Computed values

1. Si on the W site at the (114)[1-10] symmetric tilt grain boundary in C11b WSi2, on an W site 0.8 Å from the boundary plane, one antisite atom per 0.82 nm²: DFT (r2SCAN) (remark: not checked against measurements) energy of the segregated solute minus that of the solute on a substitutional site in bulk WSi2 -2.82 eV